Computed values

isolated Ti atom on a suspended pristine InSe monolayer / rev-vdW-DF2 on r2SCAN+rVV10 geometries (remark: the same calculation in r2SCAN+rVV10 missed its lab check; the highest hop lies on one face, not in the crossing) / transition-state energy relative to the isolated atom, for passage through the sheet: -2.07 eV